* IrAl (Pm3̄m), 0.2 at.% excess Ir: PBEsol + dilute-defect thermodynamics (remark: the same calculation in r2SCAN missed its lab check on diffusion in compounds; pairs of vacancies form at almost no cost in this crystal) effective activation energy at 300 °C of diffusion by the Al vacancy, formation plus migration 2.44 eV, effective activation energy at 300 °C of diffusion by the Ir vacancy, formation plus migration 4.77 eV, effective activation energy at 300 °C of diffusion by the Al antisite-vacancy pair, formation plus migration 7.08 eV, effective activation energy at 300 °C of diffusion by the Ir antisite-vacancy pair, formation plus migration 4.40 eV, effective activation energy at 300 °C of diffusion by the Ir interstitial, formation plus migration 8.17 eV
* Cu3Al (Pmmn), 0.2 at.% excess Cu, with the a axis shorter than b: RPBE + dilute-defect thermodynamics (remark: the same calculation in r2SCAN missed its lab check on diffusion in compounds) effective activation energy at 300 °C of diffusion by the Al vacancy, formation plus migration (along b) 1.93 eV, effective activation energy at 300 °C of diffusion by the Cu vacancy, formation plus migration (along b) 1.65 eV, effective activation energy at 300 °C of diffusion by the Cu antisite-vacancy pair, formation plus migration (along b) 1.82 eV, effective activation energy at 300 °C of diffusion by the Cu interstitial, formation plus migration (along b) 2.82 eV
* Al₃Zr (zirconium trialuminide) (Pm3̄m), 0.2 at.% excess Al: r2SCAN + dilute-defect thermodynamics (remark: this method missed its lab check on diffusion in compounds) effective activation energy at 300 °C of diffusion by the Al vacancy, formation plus migration 1.89 eV, effective activation energy at 300 °C of diffusion by the Zr vacancy, formation plus migration 3.62 eV, effective activation energy at 300 °C of diffusion by the Al antisite-vacancy pair, formation plus migration 4.38 eV, effective activation energy at 300 °C of diffusion by the Zr antisite-vacancy pair, formation plus migration 3.89 eV, effective activation energy at 300 °C of diffusion by the Al interstitial, formation plus migration 3.20 eV, effective activation energy at 300 °C of diffusion by the Zr interstitial, formation plus migration 6.14 eV
* PdAl (P2₁3), 0.2 at.% excess Al: RPBE + dilute-defect thermodynamics (remark: the same calculation in r2SCAN missed its lab check on diffusion in compounds) effective activation energy at 300 °C of diffusion by the Al vacancy, formation plus migration 3.22 eV, effective activation energy at 300 °C of diffusion by the Pd vacancy, formation plus migration 2.51 eV, effective activation energy at 300 °C of diffusion by the Al antisite-vacancy pair, formation plus migration 2.55 eV, effective activation energy at 300 °C of diffusion by the Pd antisite-vacancy pair, formation plus migration 5.98 eV, effective activation energy at 300 °C of diffusion by the divacancy, formation plus migration 3.58 eV, effective activation energy at 300 °C of diffusion by the Al interstitial, formation plus migration 2.80 eV
* Ni₅Al₃ (Cmmm), 0.2 at.% excess Ni, with the a axis shorter than b: RPBE + dilute-defect thermodynamics (remark: the same calculation in r2SCAN missed its lab check on diffusion in compounds; a lower path may exist) effective activation energy at 300 °C of diffusion by the Al vacancy, formation plus migration (along a) 3.25 eV, effective activation energy at 300 °C of diffusion by the Al antisite-vacancy pair, formation plus migration (along a) 3.85 eV, effective activation energy at 300 °C of diffusion by the divacancy, formation plus migration (along a) 3.48 eV, effective activation energy at 300 °C of diffusion by the Al interstitial, formation plus migration (along a) 4.75 eV
* OsAl (Pm-3m), 0.2 at.% excess Os: r2SCAN + dilute-defect thermodynamics (remark: this method missed its lab check on diffusion in compounds; uses lower magnetic states in which it wasn't relaxed) effective activation energy at 300 °C of diffusion by the Al vacancy, formation plus migration 4.82 eV, effective activation energy at 300 °C of diffusion by the Os vacancy, formation plus migration 4.85 eV, effective activation energy at 300 °C of diffusion by the Al antisite-vacancy pair, formation plus migration 6.75 eV, effective activation energy at 300 °C of diffusion by the Os interstitial, formation plus migration 6.06 eV
* Pt₂Al₃ (P3̄m1), 0.2 at.% excess Al: PBEsol + dilute-defect thermodynamics (remark: the same calculation in r2SCAN missed its lab check on diffusion in compounds) effective activation energy at 300 °C of diffusion by the Al vacancy, formation plus migration (along c) 3.66 eV, effective activation energy at 300 °C of diffusion by the Al interstitial, formation plus migration (along c) 1.14 eV
* CuAl (C2/m), 0.2 at.% excess Al, cell with β = 125°: RPBE + dilute-defect thermodynamics (remark: the same calculation in r2SCAN missed its lab check on diffusion in compounds) effective activation energy at 300 °C of diffusion by the Al vacancy, formation plus migration (along c) 1.88 eV, effective activation energy at 300 °C of diffusion by the Cu vacancy, formation plus migration (along c) 1.23 eV, effective activation energy at 300 °C of diffusion by the Al interstitial, formation plus migration (along c) 1.58 eV, effective activation energy at 300 °C of diffusion by the Cu interstitial, formation plus migration (along c) 2.04 eV
* Al₄Ca (I4/mmm), 0.2 at.% excess Ca: r2SCAN + dilute-defect thermodynamics (remark: this method missed its lab check on diffusion in compounds) effective activation energy at 300 °C of diffusion by the Al vacancy, formation plus migration (along c) 0.65 eV, effective activation energy at 300 °C of diffusion by the Ca antisite-vacancy pair, formation plus migration (along c) 2.37 eV, effective activation energy at 300 °C of diffusion by the Al interstitial, formation plus migration (along c) 3.14 eV
* Al8Mo3 (C2/m), 0.2 at.% excess Mo, cell with β = 101°: RPBE + dilute-defect thermodynamics (remark: the same calculation in r2SCAN missed its lab check on diffusion in compounds) effective activation energy at 300 °C of diffusion by the Al vacancy, formation plus migration (along a) 2.50 eV, effective activation energy at 300 °C of diffusion by the Al interstitial, formation plus migration (along a) 5.29 eV
* Al₃V (vanadium trialuminide) (I4/mmm), 0.2 at.% excess Al, D022 structure: PBEsol + dilute-defect thermodynamics (remark: the same calculation in r2SCAN missed its lab check on diffusion in compounds) effective activation energy at 300 °C of diffusion by the Al vacancy, formation plus migration (in the basal plane) 2.91 eV, effective activation energy at 300 °C of diffusion by the V vacancy, formation plus migration (in the basal plane) 3.70 eV, effective activation energy at 300 °C of diffusion by the V antisite-vacancy pair, formation plus migration (in the basal plane) 5.99 eV, effective activation energy at 300 °C of diffusion by the Al interstitial, formation plus migration (in the basal plane) 5.34 eV
* Al₂Ti (Cmmm), 0.2 at.% excess Ti, with the a axis shorter than b: r2SCAN + dilute-defect thermodynamics (remark: this method missed its lab check on diffusion in compounds) effective activation energy at 300 °C of diffusion by the Al vacancy, formation plus migration (along c) 2.53 eV, effective activation energy at 300 °C of diffusion by the Al interstitial, formation plus migration (along c) 4.32 eV
* ZrAl (Cmcm), 0.2 at.% excess Zr: r2SCAN + dilute-defect thermodynamics (remark: this method missed its lab check on diffusion in compounds; a lower path may exist) effective activation energy at 300 °C of diffusion by the Al vacancy, formation plus migration (along b) 6.45 eV, effective activation energy at 300 °C of diffusion by the Al antisite-vacancy pair, formation plus migration (along b) 8.20 eV, effective activation energy at 300 °C of diffusion by the Zr antisite-vacancy pair, formation plus migration (along b) 3.56 eV, effective activation energy at 300 °C of diffusion by the divacancy, formation plus migration (along b) 6.62 eV
* Pd₂Al₃ (P3̄m1), 0.2 at.% excess Al: PBEsol + dilute-defect thermodynamics (remark: the same calculation in r2SCAN missed its lab check on diffusion in compounds) effective activation energy at 300 °C of diffusion by the Al vacancy, formation plus migration (in the basal plane) 3.35 eV, effective activation energy at 300 °C of diffusion by the Pd vacancy, formation plus migration (in the basal plane) 2.60 eV, effective activation energy at 300 °C of diffusion by the Al interstitial, formation plus migration (in the basal plane) 1.09 eV, effective activation energy at 300 °C of diffusion by the Pd interstitial, formation plus migration (in the basal plane) 2.94 eV
* CuAl2 (I4/mcm), 0.2 at.% excess Al: PBEsol + dilute-defect thermodynamics (remark: the same calculation in r2SCAN missed its lab check on diffusion in compounds) effective activation energy at 300 °C of diffusion by the Al vacancy, formation plus migration (in the basal plane) 2.13 eV, effective activation energy at 300 °C of diffusion by the Cu vacancy, formation plus migration (in the basal plane) 1.80 eV, effective activation energy at 300 °C of diffusion by the Al antisite-vacancy pair, formation plus migration (in the basal plane) 1.84 eV, effective activation energy at 300 °C of diffusion by the Al interstitial, formation plus migration (in the basal plane) 2.14 eV, effective activation energy at 300 °C of diffusion by the Cu interstitial, formation plus migration (in the basal plane) 2.91 eV
* Cu₂Al₃ (P3̄m1), 0.2 at.% excess Al: r2SCAN + dilute-defect thermodynamics (remark: this method missed its lab check on diffusion in compounds) effective activation energy at 300 °C of diffusion by the Al vacancy, formation plus migration (in the basal plane) 1.38 eV, effective activation energy at 300 °C of diffusion by the Al interstitial, formation plus migration (in the basal plane) 2.02 eV, effective activation energy at 300 °C of diffusion by the Cu interstitial, formation plus migration (in the basal plane) 1.86 eV
* Ni₂Al₃ (P3̄m1), 0.2 at.% excess Ni: r2SCAN + dilute-defect thermodynamics (remark: this method missed its lab check on diffusion in compounds) effective activation energy at 300 °C of diffusion by the Al vacancy, formation plus migration (in the basal plane) 3.36 eV, effective activation energy at 300 °C of diffusion by the Ni vacancy, formation plus migration (in the basal plane) 3.97 eV, effective activation energy at 300 °C of diffusion by the Ni interstitial, formation plus migration (in the basal plane) 2.67 eV
* HfAl (Cmcm), 0.2 at.% excess Hf: RPBE + dilute-defect thermodynamics (remark: the same calculation in r2SCAN missed its lab check on diffusion in compounds; a lower path may exist) effective activation energy at 300 °C of diffusion by the Al vacancy, formation plus migration (along b) 6.37 eV, effective activation energy at 300 °C of diffusion by the Hf vacancy, formation plus migration (along b) 5.25 eV, effective activation energy at 300 °C of diffusion by the Al antisite-vacancy pair, formation plus migration (along b) 7.35 eV, effective activation energy at 300 °C of diffusion by the Hf antisite-vacancy pair, formation plus migration (along b) 3.37 eV, effective activation energy at 300 °C of diffusion by the divacancy, formation plus migration (along b) 6.31 eV, effective activation energy at 300 °C of diffusion by the Hf interstitial, formation plus migration (along b) 4.97 eV
* Ru₂Al₃ (I4/mmm), 0.2 at.% excess Al: RPBE + dilute-defect thermodynamics (remark: the same calculation in r2SCAN missed its lab check on diffusion in compounds; a lower path may exist; uses lower magnetic states in which it wasn't relaxed) effective activation energy at 300 °C of diffusion by the Al vacancy, formation plus migration (along c) 4.55 eV, effective activation energy at 300 °C of diffusion by the Ru vacancy, formation plus migration (along c) 6.83 eV, effective activation energy at 300 °C of diffusion by the Ru antisite-vacancy pair, formation plus migration (along c) 8.10 eV, effective activation energy at 300 °C of diffusion by the divacancy, formation plus migration (along c) 5.04 eV, effective activation energy at 300 °C of diffusion by the Al interstitial, formation plus migration (along c) 5.86 eV, effective activation energy at 300 °C of diffusion by the Ru interstitial, formation plus migration (along c) 7.08 eV
* Al₃Y (P6₃/mmc), 0.2 at.% excess Al: PBEsol + dilute-defect thermodynamics (remark: the same calculation in r2SCAN missed its lab check on diffusion in compounds) effective activation energy at 300 °C of diffusion by the Al vacancy, formation plus migration (in the basal plane) 3.85 eV, effective activation energy at 300 °C of diffusion by the Al antisite-vacancy pair, formation plus migration (in the basal plane) 3.63 eV, effective activation energy at 300 °C of diffusion by the Y antisite-vacancy pair, formation plus migration (in the basal plane) 7.46 eV, effective activation energy at 300 °C of diffusion by the Al interstitial, formation plus migration (in the basal plane) 2.90 eV
* NiAl (nickel monoaluminide) (Pm3̄m), 0.2 at.% excess Ni: r2SCAN + dilute-defect thermodynamics (remark: this method missed its lab check on diffusion in compounds) effective activation energy at 300 °C of diffusion by the Al vacancy, formation plus migration 3.02 eV, effective activation energy at 300 °C of diffusion by the Ni vacancy, formation plus migration 3.85 eV, effective activation energy at 300 °C of diffusion by the Al antisite-vacancy pair, formation plus migration 6.24 eV, effective activation energy at 300 °C of diffusion by the Ni antisite-vacancy pair, formation plus migration 2.98 eV, effective activation energy at 300 °C of diffusion by the Ni interstitial, formation plus migration 3.94 eV
* AuAl (P2₁/m), 0.2 at.% excess Al, cell with β = 92°: r2SCAN + dilute-defect thermodynamics (remark: this method missed its lab check on diffusion in compounds) effective activation energy at 300 °C of diffusion by the Al vacancy, formation plus migration (along b) 1.90 eV, effective activation energy at 300 °C of diffusion by the Au interstitial, formation plus migration (along b) 2.71 eV
* Al₃Ta (tantalum trialuminide) (I4/mmm), 0.2 at.% excess Al, D022 structure: RPBE + dilute-defect thermodynamics (remark: the same calculation in r2SCAN missed its lab check on diffusion in compounds) effective activation energy at 300 °C of diffusion by the Al vacancy, formation plus migration (in the basal plane) 2.76 eV, effective activation energy at 300 °C of diffusion by the Al antisite-vacancy pair, formation plus migration (in the basal plane) 4.76 eV, effective activation energy at 300 °C of diffusion by the Ta antisite-vacancy pair, formation plus migration (in the basal plane) 5.54 eV, effective activation energy at 300 °C of diffusion by the Al interstitial, formation plus migration (in the basal plane) 4.57 eV, effective activation energy at 300 °C of diffusion by the Ta interstitial, formation plus migration (in the basal plane) 8.23 eV
* RhAl (rhodium aluminide) (Pm3̄m), 0.2 at.% excess Al: PBEsol + dilute-defect thermodynamics (remark: the same calculation in r2SCAN missed its lab check on diffusion in compounds) effective activation energy at 300 °C of diffusion by the Al vacancy, formation plus migration 4.00 eV, effective activation energy at 300 °C of diffusion by the Rh vacancy, formation plus migration 3.52 eV, effective activation energy at 300 °C of diffusion by the Al antisite-vacancy pair, formation plus migration 4.62 eV, effective activation energy at 300 °C of diffusion by the Rh antisite-vacancy pair, formation plus migration 8.22 eV, effective activation energy at 300 °C of diffusion by the divacancy, formation plus migration 4.00 eV, effective activation energy at 300 °C of diffusion by the Rh interstitial, formation plus migration 8.52 eV
* Zr₄Al₃ (P6/mmm), 0.2 at.% excess Zr: RPBE + dilute-defect thermodynamics (remark: the same calculation in r2SCAN missed its lab check on diffusion in compounds) effective activation energy at 300 °C of diffusion by the Al vacancy, formation plus migration (in the basal plane) 2.12 eV, effective activation energy at 300 °C of diffusion by the Zr antisite-vacancy pair, formation plus migration (in the basal plane) 2.20 eV, effective activation energy at 300 °C of diffusion by the divacancy, formation plus migration (in the basal plane) 5.07 eV
* Mo₃Al (Pm3̄n), 0.2 at.% excess Al: RPBE + dilute-defect thermodynamics (remark: the same calculation in r2SCAN missed its lab check on diffusion in compounds) effective activation energy at 300 °C of diffusion by the Al vacancy, formation plus migration 7.60 eV, effective activation energy at 300 °C of diffusion by the Mo vacancy, formation plus migration 4.07 eV, effective activation energy at 300 °C of diffusion by the Al antisite-vacancy pair, formation plus migration 5.08 eV, effective activation energy at 300 °C of diffusion by the Mo antisite-vacancy pair, formation plus migration 9.78 eV, effective activation energy at 300 °C of diffusion by the Al interstitial, formation plus migration 5.89 eV, effective activation energy at 300 °C of diffusion by the Mo interstitial, formation plus migration 7.76 eV